With PBEsol, we obtain for tetragonal Sr2TiSnO6 (P4/mmm) (at 4 GPa) a calculated smallest valence-to-conduction band gap at the same k-point of 2.358 eV.

With HSE06@PBE, we obtain for GeSnO4 (P-4m2) a calculated smallest valence-to-conduction band gap at the same k-point of 2.164 eV.

Calculations on trigonal MgSnZn2O4 (P3m1) with HSE06 yield a calculated smallest valence-to-conduction band gap at the same k-point of 1.247 eV.

Calculations on orthorhombic BaAg2TiSe4 (I222) with PBE (remark: doubtful: the gap is so narrow that the bands may be crossed or inverted) yield a calculated smallest valence-to-conduction band gap at the same k-point of 0.054 eV.

Calculations on monoclinic PbPSe3 (P2_1/c) with revPBE (remark: doubtful: the k-points may have missed a band edge, or a crossing of bands) yield a calculated smallest valence-to-conduction band gap at the same k-point of 1.868 eV.

Calculations on GaAlN2 (P3m1) (-1.6% biaxial strain in the (11-20) plane) with PBE0@PBE yield a calculated smallest valence-to-conduction band gap at the same k-point of 4.698 eV.

With PBE0@PBE, we obtain for a sheet of AsSbSTe2 (-1% biaxial strain in its plane) a calculated smallest valence-to-conduction band gap at the same k-point of 1.874 eV.

With PBEsol, we obtain for cubic Cs2KSbI6 (Fm-3m) a calculated smallest valence-to-conduction band gap at the same k-point of 2.330 eV.

With HSE06@PBE, we obtain for GeSi2N4 (Pm) (+3% biaxial strain in the (001) plane, other dimensions held) a calculated smallest valence-to-conduction band gap at the same k-point of 4.457 eV.

With HSE06@PBE, we obtain for R-niobium pentoxide (C2/m) (+2% uniaxial strain along [100], other dimensions held) a calculated smallest valence-to-conduction band gap at the same k-point of 4.722 eV. In the lab, unstrained Nb2O5 (orthorhombic, Pbam) shows a band gap of 3.5 eV.

With r2SCAN+rVV10, we obtain for orthorhombic RuS2 (ruthenium disulfide) (Pnnm) a calculated smallest valence-to-conduction band gap at the same k-point of 1.693 eV. In the lab, RuS2 (Pa-3) shows a smallest direct gap of 1.85 eV.

With PBE, we obtain for tetragonal YSc2AlN4 (I4/mmm) (-3.6% uniaxial strain along [001]) a calculated smallest valence-to-conduction band gap at the same k-point of 0.329 eV.